When YAg2BiS4 (space group P2/m) is calculated with r2SCAN, the electron Fröhlich coupling constant is 0.911, the electron polaron stabilization energy is 23 meV, the electron-polaron mass m_pol is 0.29 m0, the Fröhlich polaron coupling constant for holes is 1.04, the binding energy of the hole polaron is 27 meV and the polaron effective mass mp* (holes) is 0.34 m0.

When electrons in NaNbO2F2 (space group P21/c) is calculated with HSE06+SOC, the Seebeck coefficient α for a doping density of 1e+18/cm³ at 900 K is -814 μV/K, the Seebeck coefficient α for a doping density of 1e+19/cm³ at 900 K is -615 μV/K, the Seebeck coefficient α for a doping density of 1e+20/cm³ at 900 K is -417 μV/K and the Seebeck coefficient α for a doping density of 1e+21/cm³ at 900 K is -217 μV/K.